First-principles data

We ran HSE06 ΔSCF on r2SCAN+rVV10 geometries on a surface Ti atom (bonded to 5 O, and to N of the adsorbate; 1.5 Å below the adsorbate-free surface's top heavy atom; one of 2 alike) beside intact adsorbed Hf(NMe2)4 on (001)-oriented anatase TiO2 after surface hydroxylation (4.7 × 10¹⁴ terminal OH groups/cm²) (adsorbed at a surface density of 0.78 × 10¹⁴ per cm²) (remark: its lab check passed, but had no case like this; the real surface's full reconstruction is left out; at best metastable, as a reacted form is lower; less sure, as electrons probably drifted into a level that the hole pulls down; less sure for a transition metal in a compound) and found that its Ti 2p3/2 binding energy shift relative to the substrate peak is -0.41 eV. We ran r2SCAN ΔSCF on r2SCAN+rVV10 geometries on a Ti atom (in Cl3Ti; bonded to 3 Cl, and to 2 O of the surface) of the adsorbed product of the step O-H* + TiCl4 → O-TiCl3* + HCl on hydroxylated monoclinic ZrO2(-111), with 4.5 bridging OH per nm² (coverage 0.75 per nm²) (remark: not checked against measurements; the product may have lower forms; less sure, as electrons probably drifted into a level that the hole pulls down; less sure for a transition metal in a compound) and found that its E_B(Ti 2p3/2) − E_B(Ti 2p3/2 of Ti bonded to 4 Cl in gas-phase TiCl4) is -2.86 eV and its final-state term of ΔBE(Ti 2p3/2) vs. gas-phase TiCl4 (reference Ti bonded to 4 Cl) is -1.20 eV.